Calculated properties

Q: What does transition-state theory on r²SCAN+rVV10 give for (cyclopentadienyl)trimethoxohafnium adsorbed on a full inhibitor layer of (dimethylamino)trimethylsilane (bound by SiMe3(NMe2) → SiC5H14N* + ½ H2; 2.0 per nm²) on clean (110) surface of tungsten (1.48 nm² cell) (remark: not checked against measurements; with estimated vibrations)?
A: The activation energy of non-dissociative desorption at 250 °C (Arrhenius) is 0.58 eV, the log10 of the pre-exponential for desorption of the adsorbed molecule without reaction, in s⁻¹, at 250 °C is 18.3, the log10 of the first-order rate constant for molecular desorption in s⁻¹ at 150 °C is 11.4 and the log10 of the first-order rate constant for molecular desorption in s⁻¹ at 250 °C is 12.7.

Task: estimate the LAK + Boltzmann transport with a constant mean free path result for rhombohedral K4Au7Ge2 (R-3m) (r2SCAN structure) (remark: the same calculation in r2SCAN missed its lab check).
Answer: Hall carrier concentration n_H at 295 K (from the magnitude of the mean R_H) 0.606 ×10²² cm⁻³ and Hall mobility μ_H at 295 K per nanometer of mean free path 2.43 cm2/V·s

Q: What does B3LYP-D4/C-PCM give for the second intermediate in the aqueous cleavage of the Si-N bond of Si(CH3)(NH2)2-NHSiH3 (a cluster model of SiCN) by HF with H3O⁺ (3 further explicit waters, etchant at 1 mol/L, its parts already together, associative path; at this point: adduct)?
A: The interatomic distance r(Si-N) for the bond to the departing group is 1.778 Å, the new Si–F bond length is 1.755 Å and the angle between the newly formed bond and the leaving-group bond is 88 °.

Task: estimate the ωB97M-V//ωB97X-D3(BJ) result for the CF2⁻ + CF2 channel of DEA to gaseous C2F4 (parent molecule: tetrafluoroethylene) (remark: not checked against measurements).
Answer: thermochemical onset at 0 K 2.65 eV

Task: estimate the r2SCAN result for the Σ9 (111)/(-1-15)[1-10] asymmetric tilt grain boundary in fluorite CoSi2 (remark: not checked against measurements; may include another fault beside the boundary; a lower structure may exist).
Answer: W_sep 3.08 J/m^2

Task: estimate the HSE06 ΔSCF result for a Si atom (bonded to 4 O at 1.57 to 1.81 Å; 0.0 Å from the defect's centre; 4.0 Å into the amorphous SiO2 from the interface) at a Si dangling bond (backed by three O) (charge +1; 4.0 Å into the amorphous SiO2 from the interface) in a stack of SiO2 layer on the (110) surface of silicon (remark: atoms' shifts narrowly missed their lab check; one small model of the interface; atoms move off their sites; the frozen core made Si's shifts 12% too large in test molecules).
Answer: Si 2p chemical shift relative to the same atom in the absence of the defect 2.12 eV

Task: estimate the DD-PBE0 on HSE06 geometries result for a vacancy of Si next to interstitial O in 4H-SiC (P63mc) (4H polytype, charge +1, spin 1/2, on the hexagonal site of Si, about Cs symmetry, nucleus: Si with 4 C at 1.87 to 1.90 Å, 4.57 Å from the atom with the most spin, mean of 2 alike) (remark: a lower, rearranged state exists; the isotropic part lacks core polarization).
Answer: Si-29 contact hyperfine constant -9.79 MHz and ²⁹Si dipolar hyperfine coupling T (A∥ = a_iso + 2T) -1.31 MHz

Q: What does r2SCAN give for polar o-HfO2 with 6.25% of the cations replaced by Al and 1.56% of the O sites left vacant as compensation ((001) film at -3% biaxial strain, one quasi-random Hf30Al2O63 cell) (remark: not checked against measurements)?
A: The theoretical bandgap energy (counting any defect levels) is 4.40 eV.

Task: estimate the r²SCAN+rVV10 result for one Ag atom on free-standing 1H-MoS2 single layer with one column of S (upper and lower) substituted by O (at the transition state for passing through).
Answer: atom–sheet distance, measured from the sheet's mid-plane 0.00 Å, QTAIM charge of Ag 0.13 e, Hirshfeld atomic spin moment, Ag 0.05 Bohr magnetons, total magnetization 1 Bohr magnetons, shortest silver–sulfur distance 2.35 Å and shortest silver–molybdenum distance 2.43 Å

Task: estimate the rev-vdW-DF2//r²SCAN+rVV10 result for the reaction Al* + 3 F* + 3 Hacac(g) → Al vacancy + Al(acac)3(g) + 3 HF(g) at a top Al atom (originally bonded to 3 O and 3 F) on fluorinated (0001)-oriented alpha-phase Al2O3, fluorine areal density 15.3×10¹⁴ cm⁻² (1.37 nm² cell) (remark: r2SCAN+rVV10 missed its lab check on which materials etch).
Answer: ΔE_rxn per atom removed (overall reaction) 3.11 eV

Q: What does r2SCAN give for C-substituted InP (F-43m, 1.56% C occupancy on the P site, 3.1×10²⁰ cm⁻³) (periodic array of neutral dopants, at the undoped r2SCAN+rVV10 lattice, no spin-orbit coupling) (remark: not checked against measurements)?
A: The rms hole–impurity matrix element times supercell volume at momentum transfer 0.46 Å⁻¹, 0.16 eV from the band edge is 22 eV Å³.

Q: What does ωB97M-V//ωB97X-D3(BJ) give for gaseous Ru(dmbd)⁺ (cation of: (2,3-dimethylbutadiene)ruthenium)?
A: The ground-state 2S + 1 value is 2.